Simulation summary

Q: What does DFT (r2SCAN) give for the 99 O atoms in a-InGaZnO (In:Ga:Zn = 1:2:1) (pristine, quenched model 4) (remark: such values missed their lab check; a learned potential made the glass)?
A: The mean absolute ¹⁷O quadrupolar coupling constant C_Q over all sites is 4.34 MHz, the mean absolute ¹⁷O C_Q of the 65 OM3 sites (M = metal) is 5.18 MHz and the mean absolute ¹⁷O C_Q of the 33 OM4 sites (M = metal) is 2.64 MHz.